DFT-r2SCAN run on Cs3Y3Zn3BiSe8 [P1], close pair finished: shortest Bi···Bi pair distance d_min = 3.143 angstrom
DFT-r2SCAN run on hexagonal Mg3PtGa3Ge2 [P-62m, #189], (10-10) slab, 17.5 Å thin film finished: workfunction = 3.9 eV
SevenNet-0 (machine-learned potential) run on δ-Pd2Al3 [P-3m1, #164], substitutional lead on the aluminum site (Pb_Al) (11-fold site), site fraction 1/27 finished: energy of substitution = 1.7 eV
DFT-HSE06 run on MgCdSTe [Pmm2], Bi substituting for Te, 1 in 8 (remark: doubtful: the cells may be in different spin or electronic states, so their differences needn't come from the stated change) finished: calculated widest DOS gap near the Fermi level EF = 0.751 eV, calculated ε(lowest unoccupied) − ε(highest occupied) = 0.000 eV
DFT-PBEsol run on monoclinic MgCd2ZnO4 [Cm, #8], substitutional aluminum on the magnesium site (Al_Mg) (site 1 of 2), site fraction 1/4 (remark: doubtful: it relaxed to a cell whose proportions differ from the given one's by over 8%) finished: energy of substitution = -1.2 eV
HSE12s run on tetragonal BaZn3Ga [I4mm, #107], (100) slab, 9.0 Å thin film (remark: doubtful: it includes the strain energy of another functional's geometry) finished: specific surface energy = 0.7 J/m²
SevenNet-l3i5 (machine-learned potential) run on monoclinic Sr2CuP2O8 [C2/m, #12], (001) slab, 12.6 Å thin film (remark: not the ground state) finished: specific surface energy = 0.4 J/m²
HSE06+D3(BJ) run on Ta3CSe3 [R-3] (remark: doubtful: it includes the strain energy of another functional's geometry) finished: formation enthalpy = -0.8 eV per atom
DFT-HSE06 run on hexagonal BaCaNi4Ge2 [P-6m2, #187], (11-20) slab, 8.1 Å thin film (remark: doubtful: it includes the strain energy of another functional's geometry) finished: specific surface energy = 1.1 J/m²
DFT-r2SCAN run on orthorhombic YHfNi2Al4 [Amm2, #38], neutral aluminum antisite on the nickel site (Al_Ni) (next to 6 Al and 3 Hf), 32-atom cell, μi = μi(pure element) finished: energy of formation = 1.8 eV
SevenNet-l3i5 (machine-learned potential) run on SrGeOSe2 [P212121], Ca substituting for Sr, 1 in 8 finished: energy of substitution = 0.3 eV
DFT-PBEsol run on orthorhombic Mg2Zn5Te7 [Imm2, #44], neutral tellurium monovacancy (V_Te) (site 2 of 4), 28-atom cell, μi = μi(pure element) finished: energy of formation = 3.2 eV
r2SCAN+rVV10 run on tetragonal NiCu2Al3 [P4/mmm, #123], substitutional cobalt on the copper site (Co_Cu), site fraction 1/8 finished: energy of substitution = -0.8 eV
DFT-PBEsol run on La3Ta2N6, (101) slab, ca. 12 Å thick finished: lattice constant a = 4.047 angstrom, b lattice parameter = 20.36 angstrom, mean distance to the closest neighbouring atom = 2.114 angstrom, thickness excluding van der Waals radii = 11.40 angstrom
N12-SX run on monoclinic Mg3SSe2 [Cc, #9], (010) slab, 12.4 Å thin film (remark: doubtful: it includes the strain energy of another functional's geometry) finished: specific surface energy = 0.5 J/m²
DFT-HSE06 run on orthorhombic SrPtAuAl5 [Imm2, #44], (100) slab, 10.3 Å thin film finished: workfunction = 4.1 eV
DFT-r2SCAN run on trigonal MgBeSe2 [P3m1, #156], (11-20) slab, 7.8 Å thin film finished: E_vac − E_CBM = 2.5 eV
DFT-HSE06 run on monoclinic Ag2MnCr2S6 [C2/m, #12], (010) slab, 10.2 Å thin film finished: largest local spin magnetic moment μ_spin = 3.564 μB
r2SCAN-L run on Cr8Ru [I4/mmm] (remark: doubtful: it includes the strain energy of another functional's geometry) finished: formation enthalpy = 0.1 eV per atom
DFT-HSE06 run on monoclinic In2AlSb3 [Cm, #8], (010) slab, 5.8 Å thin film finished: density of states within about 0.2 eV of the Fermi energy = 0.280 states/eV per atom
r2SCAN+rVV10 run on LiOsCl6 [C2/m], neutral H interstitial, 32-atom cell (remark: doubtful) finished: total magnetic moment per cell = 0.285 μB, largest local spin magnetic moment μ_spin = 1.695 μB
PET-OMat-S (machine-learned potential) run on monoclinic Mg2Pb2S3Se [Pm, #6], neutral copper interstitial (Cu_i), 32-atom cell, μi = μi(pure element) finished: energy of formation = 1.1 eV
optPBE-vdW run on cubic BN [F-43m, #216], substitutional lead on the boron site (Pb_B), site fraction 1/27 finished: energy of substitution = 16.4 eV
DFT-r2SCAN run on tetragonal Sc2Sb [P4/nmm, #129], (101) slab, 14.7 Å thin film finished: density of states within about 0.2 eV of the Fermi energy = 1.148 states/eV per atom